Computed values

CH$_2$C(CH)CH* ⟶ CH$_2$C(C)CH* + H* dissociation on the mixed Ru/Si-terminated (110) facet of RuSi (CsCl type) | optB88-vdW//rev-vdW-DF2 (remark: not checked against measurements) | reaction energy for separately adsorbed reactants and products 0.35 eV
scission of Al(CH$_3$)$_3$Cl* into Al(CH$_3$)$_3$* and Cl* on γ-TiAl(110) terminated by Al | optB88-vdW//rev-vdW-DF2 (remark: the same calculation in rev-vdW-DF2 missed its lab check; only an estimate, as no saddle converged) | transition-state energy relative to the adsorbed reactant 0.42 eV
Si-Si bond breaking by H2O with the aid of F⁻(aq) for silicon modeled as a SiH$_2$(SiH$_3$)-SiH$_3$ cluster, adduct-free direct pathway, 1 M etchant, 3 added explicit waters | ωB97M-V/C-PCM//B3LYP-D4 (remark: this method missed its lab check; the change with temperature is unreliable; rough, as its top isn't a saddle) | log10 of the reaction rate per bond in 1/s from the Eyring equation at 80 °C with 1 M etchant -3.4
aqueous cleavage of the Si-H bond of SiH(SiH3)2-H (a cluster model of silicon) by F⁻ with NH4⁺, explicit solvation by 3 extra waters, 1 molar etchant in preassociated form, associative channel | PBE0-D3(BJ)/SMD//B3LYP-D4 (remark: this method missed its lab check) | G$_{rel}$ of the reactant complex (RC) at 25 °C, with the infinitely separated reactants set to zero 26.2 kJ mol⁻¹ | Gibbs free energy of the first transition state (Si-F bond formation) relative to the separated reactants at 25 °C 72.3 kJ mol⁻¹ | Gibbs free energy of the intermediate (adduct) relative to the separated reactants at 25 °C 64.6 kJ mol⁻¹ | ΔG(separated reactants → TS2) for Si–H bond cleavage with transfer of H at 25 °C 96.7 kJ mol⁻¹ | Gibbs free energy of the product complex relative to the separated reactants at 25 °C 10.0 kJ mol⁻¹